{"formula": "alpha-As2Te3", "sg": "C2/m", "case": "S substituting for As (3-fold site), 1 in 12", "xc": "r2SCAN+D3(BJ)", "unit-cell parameter a [Å]": 14.51, "unit-cell edge length b [Å]": 4.048, "length of lattice vector c [Å]": 9.978, "⟨d⟩ from the doped site to its 3 NNs [Å]": 2.619, "volumetric strain based on volume per atom [%]": -0.058}
{"formula": "SnO (tin monoxide)", "sg": "Pca2₁", "case": "Sb at the Sn position (SbSn), 1 out of 16", "xc": "r2SCAN+rVV10", "unit-cell parameter a [Å]": 5.327, "unit-cell edge length b [Å]": 5.577, "length of lattice vector c [Å]": 5.058, "⟨d⟩ from the doped site to its 3 NNs [Å]": 2.035, "volumetric strain based on volume per atom [%]": -1.257}
{"formula": "In₇GaSe₈", "case": "two-dimensional crystal", "xc": "DFT-r2SCAN", "unit-cell parameter a [Å]": 8.005, "unit-cell edge length b [Å]": 13.86, "separation of the outermost nuclei along the surface normal [Å]": 5.447}
{"formula": "Ge4SeS3", "sg": "Pm", "xc": "DFT-PBEsol", "unit-cell parameter a [Å]": 3.866, "unit-cell edge length b [Å]": 3.808, "length of lattice vector c [Å]": 10.83, "density [g/cm3]": 4.853, "average nearest-neighbor distance [Å]": 2.546, "average bond length from S to its 6 closest atoms [Å]": 2.711}
{"formula": "Ta₄Al₃", "sg": "P6/mmm", "case": "vanadium at the Ta position (8-fold site), 1 out of 16", "xc": "DFT-r2SCAN", "unit-cell parameter a [Å]": 5.108, "length of lattice vector c [Å]": 5.073, "⟨d⟩ from the doped site to its 8 NNs [Å]": 2.743, "volumetric strain based on volume per atom [%]": -1.045}
{"formula": "In₇GaAs₇Sb", "sg": "Cm", "case": "Zn at the In position (ZnIn) (site 1 of 5), 1 out of 14", "xc": "DFT-r2SCAN", "unit-cell parameter a [Å]": 12.20, "unit-cell edge length b [Å]": 8.535, "length of lattice vector c [Å]": 8.613, "⟨d⟩ from the doped site to its 4 NNs [Å]": 2.518, "volumetric strain based on volume per atom [%]": -1.605}
{"formula": "Ca3Mg2Al7", "sg": "C2/m", "xc": "DFT-PBEsol", "unit-cell parameter a [Å]": 9.826, "unit-cell edge length b [Å]": 5.672, "length of lattice vector c [Å]": 9.665, "density [g/cm3]": 2.346, "average nearest-neighbor distance [Å]": 2.894, "β angle of the conventional unit cell [°]": 109.9}
{"formula": "Ta₃W₂Mo₂P₇", "sg": "P3m1", "case": "Ti at the W position (TiW) (site 1 of 2), 1 out of 6", "xc": "DFT-r2SCAN", "unit-cell parameter a [Å]": 3.271, "length of lattice vector c [Å]": 22.70, "⟨d⟩ from the doped site to its 6 NNs [Å]": 2.468, "volumetric strain based on volume per atom [%]": 0.179}
{"formula": "Hf₅Te₈", "sg": "C2/m", "xc": "DFT-r2SCAN", "unit-cell parameter a [Å]": 13.32, "unit-cell edge length b [Å]": 8.089, "length of lattice vector c [Å]": 9.603}
{"formula": "Bi3S4", "sg": "R-3m", "case": "P substituting for S (3-fold site), 1 in 16", "xc": "r2SCAN+D3(BJ)", "unit-cell parameter a [Å]": 4.135, "length of lattice vector c [Å]": 37.16, "⟨d⟩ from the doped site to its 3 NNs [Å]": 2.699, "volumetric strain based on volume per atom [%]": 0.159}
{"formula": "ScPdGa", "sg": "P6̄m2", "xc": "DFT-r2SCAN", "unit-cell parameter a [Å]": 4.367, "length of lattice vector c [Å]": 3.154, "density [g/cm3]": 7.049, "average nearest-neighbor distance [Å]": 2.672, "minimum interatomic distance [Å]": 2.521}
{"formula": "Ti3Cu", "sg": "Pm-3n", "xc": "DFT-r2SCAN", "unit-cell parameter a [Å]": 4.971}